Calculated properties

According to rev-vdW-DF2, the reaction MoO(NH)(OH)Cl* → MoO(OH)Cl* + NH* on Mo/N-terminated β-Mo2N(001) (remark: this method missed its lab check) has a reaction barrier measured from the adsorbed reactant of 1.43 eV. According to rev-vdW-DF2, C2 adsorbed on Al/Sc-terminated Al3Sc(111) precovered with 13.8 Al per nm² (1.16 nm² cell) (remark: this method missed its lab check on clean surfaces; the surface itself rearranges) has an adsorption energy difference from the bare surface (positive if weaker) of 0.42 eV. At the rev-vdW-DF2 level, Ti(CH₃CH(CH₃)O)(NH)* → Ti(NH)* + CH₃CH(CH₃)O* on the N/Ti-terminated TiN(100) surface shows a stretched Ti-O bond length in the TS geometry (bond breaking) of 3.08 Å, a magnitude of the imaginary vibrational wavenumber at the saddle point, slab kept rigid of 55 cm-1, a q_ads(TS), net Bader charge of -0.43 e and a zero-point energy correction to the forward activation energy of -0.05 eV. According to r2SCAN on r2SCAN+rVV10 geometries, a Cl atom (bonded to Al, and to Rh of the surface) of intact adsorbed AlMe2Cl on bare Rh(111) slab (adsorbed at an areal density of 1.01/nm²) (remark: partly dissociated, with a bond stretched by over 18%; at best metastable, as a reacted form is lower) has an initial-state Bader charge of Cl (no core hole) of -0.68 e, a Bader charge of Cl with the core hole (hole charge included) of -0.09 e and an increase in the adsorbate's Bader electron population with the core hole (an overestimate of the charge transfer) of 0.52. At the transition-state theory with Eckart tunneling on CCSD(T)//ωB97X-D3(BJ) level, the bimolecular gas-phase exchange MoF₅ + SiH₂Cl₂ → MoClF₄ + SiH₂ClF (remark: not checked against measurements; its basis overbinds saddles with such heavy atoms, so the barrier is probably too low) shows a log₁₀[k∞(100 °C)/(cm³ molec⁻¹ s⁻¹)] of -17.2, a log₁₀[k∞(200 °C)/(cm³ molec⁻¹ s⁻¹)] of -16.7, a log₁₀[k∞(300 °C)/(cm³ molec⁻¹ s⁻¹)] of -16.4 and a log₁₀[k∞(400 °C)/(cm³ molec⁻¹ s⁻¹)] of -16.2. According to r2SCAN ΔSCF on r2SCAN+rVV10 geometries, an F atom (bonded to Mo, and to Al of the surface; one of 2 alike) of intact adsorbed MoF6 on bare α-Al2O3(0001) (coverage 0.73 per nm²) (remark: not checked against measurements; partly dissociated, with a bond stretched by over 18%; at best metastable, as a reacted form is lower; a bond of the surface opens) has a F 1s BE shift (reference: F attached to Mo in MoF₆ vapor) of -2.14 eV, an initial-state F 1s chemical shift referenced to Mo-bonded F in the free MoF₆ molecule of -1.82 eV and an electronic relaxation part of the fluorine 1s XPS shift, referenced to F attached to Mo in MoF₆ vapour of -0.32 eV. According to RPBE//rev-vdW-DF2, the reaction Si(CH3)2(OCH(CH2N(CH3)2)(CH3))* → Si(CH3)(OCH(CH2N(CH3)2)(CH3))* + CH3* on Cu(111) has a reaction barrier measured from the adsorbed reactant of 1.11 eV. At the HSE06-D3(BJ)//r2SCAN+rVV10 level, the etch step (*Si)2(*SiBr)SiBr → the surface without it + SiBr2(g) (SiBr2 leaving, with its neighbour's Br; once the site has reacted with 1 Br2) on clean Si(100) p(2×2) with asymmetric dimers (1.18 nm² surface cell) (remark: r2SCAN+rVV10 missed its lab check on barriers; a higher saddle may lie on the way; for the first to leave a perfect terrace; it's only for a move to another site; the saddle covers only part of the step; the saddle may be that of another motion) shows a forward activation energy of 3.62 eV, a reverse barrier height referenced to the adsorbed products of 0.59 eV and an overall barrier including desorption (largest rise from any state to a later one) of 5.94 eV. According to rev-vdW-DF2 on r2SCAN+rVV10 geometries, individual Pt atom on a free-standing 1H-WSe₂ monolayer in which O occupies one Se site of the upper Se plane (remark: the same calculation in r2SCAN+rVV10 missed its lab check) has a binding energy at the most stable site, relative to the free atom (positive = bound) of 2.68 eV, a transition-state energy for penetration relative to the free atom of -0.09 eV, an energy at the global minimum site vs. adatom on the pristine sheet of -0.02 eV and an energy at the through-sheet saddle point with respect to an adatom on the defect-free sheet of 2.58 eV. According to RPBE-D3//r2SCAN+rVV10, hexane adsorbed on α-cristobalite SiO2(101) with 4.9 single silanols per nm² (coverage 0.61 per nm², intact) (remark: the same calculation in r2SCAN+rVV10 missed its lab check) has an adsorption energy, defined as E(adsorbate/surface) − E(surface) − E(free adsorbate) of -0.45 eV. According to LAK ΔSCF on r2SCAN geometries, an O atom (of a hydroxyl; neighbours In at 2.10 Å (which has 4 O), In at 2.21 Å (6 O); H at 0.983 Å; 0.98 Å from the defect) at interstitial H (charge -1; as a hydroxyl; nearest metals In at 2.6 Å, In at 2.8 Å, In at 2.8 Å, In at 2.9 Å and Ga at 3.0 Å) in amorphous In-Ga mixed oxide with a molar In-to-Ga ratio of 3:1 (remark: a learned potential made the glass; the structure isn't a minimum in HSE06; it may ionize in a larger cell; metals trap two of the electrons, and in HSE06 such forms are almost never as stable as charge +1; includes a lasting rearrangement of the glass; without the cell's charged background, about 0.2 eV higher per unit of positive charge) has an O 1s core-level shift (CLS) from the mean O binding energy in the pristine film of 0.45 eV. At the LAK level, an O vacancy in a stack of monoclinic HfO2(010) between Mo(110) electrodes (1.6 Å from the electrode's outer plane at interface 1, at a site bonded to 2 Hf + 2 Mo, 9.4×10¹³ per cm²) (remark: one site in one model; only its sign was checked against measurements) shows a ΔSBH for electrons (positive = increase in effective work function) of 0.04 eV.